MnGaB in Cmcm
functional: r²SCAN
remark: the magnetic order is undecided
net magnetic moment: 0.70 μB/atom

RhSCl in P6_3mc, light: 405, lifetime: 1, gap: HSE06, bands: semilocal
functional: a photovoltaic cell's simulation (drift-diffusion, with HSE06's gap and AMSET on r2SCAN's bands)
cell efficiency under the laser at 405 nm: 57.4 %
open-circuit voltage under the laser at 405 nm: 1.98 V
short-circuit current per watt under the laser at 405 nm: 324 mA/W
fill factor under the laser at 405 nm: 89 %

delafossite CuGaO2 in R-3m
functional: r2SCAN+U+rVV10
density: 6.34 g/cm³
energy above competing phases: -33 meV/atom
lab value: density 6.034 g/cm³ (X-ray)

Na5LiB6O12 in C2, temperature: 1200, phases: crystal
functional: r²SCAN
volume of the crystal at 1200 K, by ab initio dynamics: 8.84 Å³ per atom

SrOs2O6 in P-31m
functional: r²SCAN
density: 7.43 g/cm³
energy above competing phases: 20 meV/atom
cohesive energy: 5.57 eV/atom

Ba2FeCrO5 in P-6m2
functional: r2SCAN+U
net magnetic moment: 0.00 μB/atom

In2SnO5 in P1
functional: r2SCAN+rVV10
density: 7.20 g/cm³
energy above competing phases: 54 meV/atom
cohesive energy: 4.75 eV/atom

AgCu2AsS4 in I-4, (102) surface plane
functional: r²SCAN
remark: may be polar
surface energy: 0.32 J/m2